harmonic transition-state theory on r²SCAN+rVV10//rev-vdW-DF2 predicts that the dissociation of adsorbed CH3CH2I into adsorbed CH2CH2I and H on F-precovered Mo(110) (10.7 F atoms per nm²) (A = 1.12 nm²) (remark: the same calculation in rev-vdW-DF2 missed its lab check on clean surfaces' barriers; the layer has a lower arrangement that the search missed; the barrier may be too high, as the path starts above the reactants' lowest state; the layer rearranges into a higher form than its reference, and a lower one may exist) has a log10 of the forward rate constant in s⁻¹ (200 °C) of 3.3, a log10 of the forward rate constant in s⁻¹ (300 °C) of 4.8 and a log10 of the forward rate constant in s⁻¹ (400 °C) of 5.8.
harmonic transition-state theory on optB88-vdW//rev-vdW-DF2 gives the elementary step cod* → cyclo[CCH2CH2CHCHCH2CH2CH]* + H* on the Rh(100) surface (cod: 1,5-cyclooctadiene) (remark: the same calculation in rev-vdW-DF2 missed its lab check on barriers) a log10 of the forward rate constant in s⁻¹ (200 °C) of 8.7, a log10 of the forward rate constant in s⁻¹ (300 °C) of 9.4, a log10 of the forward rate constant in s⁻¹ (400 °C) of 9.9, a log10 of the backward rate constant in s⁻¹ (300 °C, per site at unit coverages) of 6.3 and a log10 of the reaction probability per collision from the gas (300 °C) of 0.0.
harmonic transition-state theory on optB88-vdW//rev-vdW-DF2 predicts that the reaction C2H6* → 2 CH3* on Al/Cu-terminated θ-CuAl2(101) (remark: the same calculation in rev-vdW-DF2 missed its lab check on barriers) has a log10 of the forward rate constant in s⁻¹ (200 °C) of -11.6, a log10 of the forward rate constant in s⁻¹ (300 °C) of -7.3, a log10 of the forward rate constant in s⁻¹ (400 °C) of -4.3, a log10 of the backward rate constant in s⁻¹ (300 °C, per site at unit coverages) of -7.7 and a log10 of the reaction probability per collision from the gas (300 °C) of -19.0.
harmonic transition-state theory on r²SCAN+rVV10//rev-vdW-DF2 predicts that the reaction Ru(cymene)(chd)* → Ru(cymene)* + chd* on Ru(10-15) precovered with 5.9 CO per nm² (1.69 nm² cell, chd: 1,3-cyclohexadiene, cymene: p-cymene) (remark: the same calculation in rev-vdW-DF2 missed its lab check on clean surfaces' barriers; an adsorbate's ring lies on the surface, and has nearly left its metal; may be too fast, as any rise to the separated fragments isn't counted) has a log10 of the forward rate constant in s⁻¹ (200 °C) of 6.0, a log10 of the forward rate constant in s⁻¹ (300 °C) of 7.4 and a log10 of the forward rate constant in s⁻¹ (400 °C) of 8.3.